{"compound": "GaAs, doped with 10^17 cm⁻³ Zn, grown at 800 °C with anion share 0", "method": "VASP (PBEsol with hybrid band edges)", "log₁₀(p/cm⁻³)": 17.00, "thermal ionisation energy of the acceptor [eV]": 0.0223, "log10 of the number of compensating elementary charges per cm³": 12.74, "log₁₀(solubility/cm⁻³)": 19.18, "chemical-potential supersaturation [eV]": -0.892}
{"compound": "Si, doped with 10^19.6 cm⁻³ Ga, grown at 1200 °C", "method": "HSE (25% exact exchange in Si, 33% in Ge) defect energies with mass action", "log₁₀(p/cm⁻³)": 19.60, "chemical-potential supersaturation [eV]": -0.250}
{"compound": "GaAs:Zn ([Zn] = 10^19.9 cm⁻³, growth temperature 1000 °C, anion share 0.65)", "method": "VASP (PBEsol with hybrid band edges)", "log₁₀(p/cm⁻³)": 19.89, "thermal ionisation energy of the acceptor [eV]": 0.0223, "log₁₀(solubility/cm⁻³)": 20.52, "chemical-potential supersaturation [eV]": -0.260}
{"compound": "4H polytype of SiC containing 10^19 B dopant atoms/cm³ after growth at 2000 °C with anion share 1", "method": "Our DFT code (r²SCAN)", "log₁₀(p/cm⁻³)": 18.20, "log10 of the number of compensating elementary charges per cm³": 14.22, "log₁₀(solubility/cm⁻³)": 19.67, "chemical-potential supersaturation [eV]": -0.491}
{"compound": "SnO, doped with 10^17 cm⁻³ K, grown at 400 °C with anion share 1", "method": "VASP (PBEsol with hybrid band edges)", "log₁₀(p/cm⁻³)": 17.00, "thermal ionisation energy of the acceptor [eV]": 0.0606, "chemical-potential supersaturation [eV]": -0.0230}
{"compound": "WS2 with 5% MoS2, doped with 10^20.46 cm⁻³ Nb, grown at 1000 °C with anion share 0.7", "method": "VASP (PBEsol)", "log₁₀(p/cm⁻³)": 20.46, "chemical-potential supersaturation [eV]": -0.252}
{"compound": "SnS:Na ([Na] = 10^18.35 cm⁻³, growth temperature 380 °C, anion share 1)", "method": "HSE (33% exact exchange) defect energies in mass action", "log₁₀(p/cm⁻³)": 18.67, "log10 of the number of compensating elementary charges per cm³": 12.18, "log₁₀(solubility/cm⁻³)": 19.37, "chemical-potential supersaturation [eV]": -0.231}
{"compound": "GaSb:Be ([Be] = 10^19.62 cm⁻³, growth temperature 400 °C, anion share 0.5)", "method": "VASP (PBEsol)", "log₁₀(p/cm⁻³)": 19.62, "log10 of the number of compensating elementary charges per cm³": 12.22, "chemical-potential supersaturation [eV]": -0.171}
{"compound": "WS2:Nb ([Nb] = 10^20.55 cm⁻³, growth temperature 900 °C, anion share 0.8)", "method": "HSE06 defect energies with mass action", "log₁₀(p/cm⁻³)": 20.55, "chemical-potential supersaturation [eV]": 0.0335}
{"compound": "gallium-doped germanium grown at 800 °C with a dopant concentration of 10^20 cm⁻³", "method": "Our DFT code (r²SCAN)", "log₁₀(p/cm⁻³)": 20.00, "thermal ionisation energy of the acceptor [eV]": 0.00847, "chemical-potential supersaturation [eV]": -0.641}
{"compound": "CuBr:Na ([Na] = 10^16 cm⁻³, growth temperature 190 °C, anion share 0.74)", "method": "VASP (PBEsol with hybrid band edges)", "log₁₀(p/cm⁻³)": 15.19, "thermal ionisation energy of the acceptor [eV]": 0.238, "log10 of the number of compensating elementary charges per cm³": 19.2, "log₁₀(solubility/cm⁻³)": 17.75, "chemical-potential supersaturation [eV]": -0.161}
{"compound": "GaAs:Be ([Be] = 10^16.95 cm⁻³, growth temperature 750 °C, anion share 0.6)", "method": "VASP (PBEsol with hybrid band edges)", "log₁₀(p/cm⁻³)": 16.93, "log10 of the number of compensating elementary charges per cm³": 14.19, "log₁₀(solubility/cm⁻³)": 20.08, "chemical-potential supersaturation [eV]": -1.26}
{"compound": "WSe2:Nb ([Nb] = 10^20.6 cm⁻³, growth temperature 1100 °C, anion share 0.8)", "method": "Our DFT code (r²SCAN)", "log₁₀(p/cm⁻³)": 20.60, "thermal ionisation energy of the acceptor [eV]": 0.0823, "chemical-potential supersaturation [eV]": -0.287}
{"compound": "crystal of GaP with magnesium doping of 10^18.5 per cm³, thermally annealed at 500 °C following 1000 °C growth at anion share 0.2 under hydrogen at 10^−2 bar", "method": "VASP (PBEsol with hybrid band edges)", "log₁₀(p/cm⁻³)": 18.23, "log₁₀(solubility/cm⁻³)": 18.20, "chemical-potential supersaturation [eV]": 0.106}
{"compound": "SnSe:Na ([Na] = 10^19.9 cm⁻³, growth temperature 540 °C, anion share 1)", "method": "VASP (PBEsol)", "log₁₀(p/cm⁻³)": 20.26, "log10 of the number of compensating elementary charges per cm³": 14.15}
{"compound": "BAs:Be ([Be] = 10^17.4 cm⁻³, growth temperature 830 °C, anion share 0.8)", "method": "VASP (PBEsol with hybrid band edges)", "log₁₀(p/cm⁻³)": 17.31, "thermal ionisation energy of the acceptor [eV]": 0.0474, "log₁₀(solubility/cm⁻³)": 19.04, "chemical-potential supersaturation [eV]": -0.710}